Simulation summary

Mg2BiSb3O12 (Cmm2), neutral Mg vacancy (site 1 of 2), 36-atom cell, from the pure elements / DFT-PBEsol (remark: doubtful) / formation energy 9.9 eV
rhombohedral GST-124 (R3m) / rev-vdW-DF2 / formation energy -0.1 eV/atom [measured: GeSb2Te4 (phase not stated): formation enthalpy = -92 kJ/mol]